Calculated properties

Task: estimate the r2SCAN with HSE06 band edges result for a strontium monovacancy in Sr₄Hf₃SnO₁₂ (P1̄, triclinic) (Wyckoff 2i, x = 0.5, y = 0.03, z = 0.25, growth conditions giving the defect its lowest formation energy) (remark: further charges may be stable).
Answer: formation energy at the VBM for charge state +3 3.10 eV, formation energy at the VBM for charge state +2 3.19 eV, formation energy at the VBM for charge state 0 4.65 eV, formation energy at the VBM for charge state -1 4.83 eV and formation energy at the VBM for charge state -2 6.02 eV

Q: What does r2SCAN with HSE06 band edges give for a phosphorus-on-gallium antisite defect in chalcopyrite In₀.₅Ga₀.₅P (I4̄2d, tetragonal) (in the growth limit that most favours this defect)?
A: The formation energy at the VBM for charge state +2 is -0.27 eV, the formation energy at the VBM for charge state +1 is 0.79 eV, the formation energy at the VBM for charge state 0 is 1.89 eV, the formation energy at the VBM for charge state -1 is 3.81 eV, the formation energy at the VBM for charge state -2 is 5.93 eV and the formation energy at the VBM for charge state -3 is 8.72 eV.

Q: What does r2SCAN+rVV10 with HSE06 band edges give for a bismuth interstitial in Ba₂MgBi₂ (Cmc2₁, orthorhombic) (in the growth limit that most favours this defect) (remark: further charges may be stable)?
A: The formation energy at the VBM for charge state +3 is 1.00 eV, the formation energy at the VBM for charge state +2 is 0.73 eV, the formation energy at the VBM for charge state +1 is 1.03 eV, the formation energy at the VBM for charge state 0 is 1.27 eV, the formation energy at the VBM for charge state -1 is 1.81 eV and the formation energy at the VBM for charge state -2 is 3.31 eV.

Q: What does r2SCAN with HSE06 band edges give for a fluorine dopant on an oxygen site in Sr₆Sc₂Al₄O₁₅ (C2, monoclinic) (4c position, (x, y, z) = (0.07, 0.61, 0.69), growth chemical potentials minimizing the defect's E_form) (remark: further charges may be stable)?
A: The formation energy at the VBM for charge state +1 is -3.62 eV and the formation energy at the VBM for charge state -1 is 6.05 eV.

Task: estimate the r2SCAN with HSE06 band edges result for F on O's site in W2O3(PO4)2 (Pnma) (site 4c at 0.49 0.25 0.11, in the growth that favours it most) (remark: further charges may be stable).
Answer: formation energy at the VBM for charge state +1 -3.10 eV and formation energy at the VBM for charge state 0 -0.04 eV

Q: What does r2SCAN with HSE06 band edges give for interstitial N in La(CN2)Cl (P21/m) (in equilibrium with the phases into which the crystal would decompose) (remark: further charges may be stable)?
A: The formation energy at the VBM for charge state -3 is 12.91 eV.

Q: What does r2SCAN with HSE06 band edges give for an oxygen monovacancy in K2NiF4-type dibarium stannate (Wyckoff position 4e (0, 0, 0.16), at the chemical potential limit most favorable to the defect) (remark: further charges may be stable)?
A: The formation energy at the VBM for charge state +2 is -4.03 eV, the formation energy at the VBM for charge state +1 is -1.46 eV and the formation energy at the VBM for charge state 0 is 1.33 eV.

Task: estimate the r2SCAN+rVV10 with HSE06 band edges result for a sulfur-on-bismuth antisite defect in bismuth tetrathiophosphate (BiPS₄) (Ibca, orthorhombic) (Wyckoff position 8e (0, 0.25, 0.11), at the chemical potential limit most favorable to the defect) (remark: further charges may be stable).
Answer: formation energy at the VBM for charge state +1 0.53 eV and formation energy at the VBM for charge state -1 1.86 eV